KBe4As3 [P4/mmm] / AM05 / average electron effective mass: 0.40 m_e
YAsO4 [P21/c] / r2SCAN / average electron effective mass: 0.49 m_e
Nb3VSe10 [Pm], +1% biaxial strain in the (001) plane / r2SCAN+D3(BJ) / cell length a: 8.217 Å / unit-cell edge length b: 4.958 Å / c lattice constant: 8.849 Å / D_calc: 5.157 g/cm^3 / ⟨dNN⟩: 2.377 Å / minimum first-shell distance around Nb: 2.276 Å
Cs2BiF6 [Fm-3m] / r2SCAN / average volume per atom: 22.2 Å³/atom
rhombohedral ordered Hg0.25Cd0.75S0.75Te0.25 [R3m, #160] / HSE06 (remark: doubtful: it includes the strain energy of another functional's geometry) / formation energy per atom: -0.57 eV atom⁻¹
PtCu5 [P2/m] / HSE06 / bulk elastic modulus: 150 GPa
triclinic selenium dioxide [P1, #1] / MACE-MPA-0+D3(BJ) (machine-learned potential) / formation energy per atom: -0.89 eV atom⁻¹; vs lab value: SeO2 (P42/mbc): formation enthalpy -225.35 kJ/mol, or -0.77853 eV/atom (298 K)
orthorhombic NdNiAl2 [Cmcm, #63], +2% strain along [001], no Poisson relaxation / PBEsol / ⟨dNN⟩: 2.535 Å / minimum first-shell distance around Al: 2.454 Å / maximum first-shell Al–neighbour separation r_max: 2.770 Å
orthorhombic La3Pd4Si4 [Immm, #71] / TM / near-Fermi-level density of states (DOS, window half-width ≈ 0.4 eV): 0.682 states/eV per atom
tetragonal Ru8Cu [I4/mmm, #139] / HSE06 / average volume per atom: 13.2 Å³/atom
Sr2ZnGa [R3m] / PET-OMat-S (machine-learned potential) / arithmetic mean of the Voigt and Reuss shear moduli: 10.16 GPa / Hill-averaged Young's modulus: 26.02 GPa / c11: 46.91 GPa / c12: 12.06 GPa / c13: 9.99 GPa / c33: 26.74 GPa
triclinic C18H18Cl2N2O2 [P-1, #2], (010) plane strained biaxially by -3%, remaining dimensions unchanged / r2SCAN+D3(BJ) / average electron effective mass: 2.69 m_e